Calculated properties

the gas-phase dissociative electron attachment e⁻ + InCl2(NC4H8) → InCl2⁻ + NC4H8, ligand: pyrrolidino / CCSD(T)//ωB97X-D3(BJ) (remark: not checked against measurements) / thermochemical threshold E_th(0 K) -0.90 eV
gas-phase dissociative ionization e⁻ + GeMe3(NHMe) → GeMe3⁺ + NHMe + 2 e⁻ / CCSD(T)//ωB97X-D3(BJ) (remark: not checked against measurements) / thermochemical threshold E_th(0 K) 9.91 eV
gas-phase dissociative ionization e⁻ + GaCpMe2 → GaMe2 + Cp⁺ + 2 e⁻ / CCSD(T)//ωB97X-D3(BJ) (remark: not checked against measurements) / thermochemical threshold E_th(0 K) 11.43 eV
the gas-phase dissociative electron attachment e⁻ + ZrPh(OMe)3 → Zr(OMe)3 + Ph⁻ / r2SCAN-D4//ωB97X-D3(BJ) (remark: not checked against measurements) / thermochemical threshold E_th(0 K) 2.39 eV
gas-phase dissociative electron attachment e⁻ + YCl2(NEt2) → YCl(NEt2) + Cl⁻ / r2SCAN-D4//ωB97X-D3(BJ) (remark: not checked against measurements) / thermochemical threshold E_th(0 K) 1.76 eV
ion-pair channel of gas-phase YCl3(thf) under electron impact, e⁻ + YCl3(thf) → YCl3⁻ + C4H8O•⁺ + e⁻, thf: tetrahydrofuran / B2GP-PLYP-D3(BJ)//ωB97X-D3(BJ) (remark: not checked against measurements) / thermochemical threshold E_th(0 K) 9.50 eV
gas-phase dissociative ionization e⁻ + PCl2(SMe) → PCl2 + SMe⁺ (rearranged) + 2 e⁻ / r2SCAN-D4//ωB97X-D3(BJ) (remark: not checked against measurements) / thermochemical threshold E_th(0 K) 10.52 eV
Cl⁻ production by DEA to gas-phase MoF2Cl4 with MoF2Cl3 as the neutral fragment / CCSD(T)//ωB97X-D3(BJ) (remark: not checked against measurements; some of this molecule's thresholds have a large triples correction) / thermochemical threshold E_th(0 K) -2.06 eV
gas-phase dissociative electron attachment e⁻ + AlMe2(NC4H8) → AlMe(NC4H8) + CH3⁻, ligand: pyrrolidino / r2SCAN-D4//ωB97X-D3(BJ) (remark: not checked against measurements) / thermochemical threshold E_th(0 K) 3.41 eV
gas-phase dissociative ionization e⁻ + PCl2(hmds) → PCl(hmds)⁺ + Cl + 2 e⁻, hmds: bis(trimethylsilyl)amido / ωB97M-V//ωB97X-D3(BJ) (remark: not checked against measurements) / thermochemical threshold E_th(0 K) 9.76 eV
the gas-phase dissociative electron attachment e⁻ + Co(CF3)(CO)3 → Co(CO)3 + CF3⁻ / r2SCAN-D4//ωB97X-D3(BJ) (remark: not checked against measurements; the double hybrid and the other functionals disagree; a ground state's spin is unsure) / thermochemical threshold E_th(0 K) 0.48 eV
gas-phase ion-pair formation e⁻ + La(NMe2)3 → La(NMe2)2⁺ + NMe2⁻ + e⁻ / B2GP-PLYP-D3(BJ)//ωB97X-D3(BJ) (remark: not checked against measurements) / thermochemical threshold E_th(0 K) 7.57 eV
gas-phase dissociative electron attachment e⁻ + SeMe(NEt2) → SeMe⁻ + NEt2 / B2GP-PLYP-D3(BJ)//ωB97X-D3(BJ) (remark: not checked against measurements) / thermochemical threshold E_th(0 K) 0.34 eV
gas-phase dissociative electron attachment e⁻ + LaCl2(OEt) → LaCl(OEt) + Cl⁻ / ωB97M-V//ωB97X-D3(BJ) (remark: not checked against measurements) / thermochemical threshold E_th(0 K) 1.81 eV
neutral-ligand loss channel Pd(OH)(Me-amd) + e⁻ → Pd(OH)⁻ + Me-amd for the isolated molecule, Me-amd: N,N'-dimethylacetamidinato / r2SCAN-D4//ωB97X-D3(BJ) (remark: not checked against measurements) / thermochemical threshold E_th(0 K) 1.53 eV
gas-phase ion-pair formation e⁻ + AlMe2(CH2SiMe3) → AlMe(CH2SiMe3)⁺ (rearranged) + CH3⁻ + e⁻ / CCSD(T)//ωB97X-D3(BJ) (remark: not checked against measurements) / thermochemical threshold E_th(0 K) 9.22 eV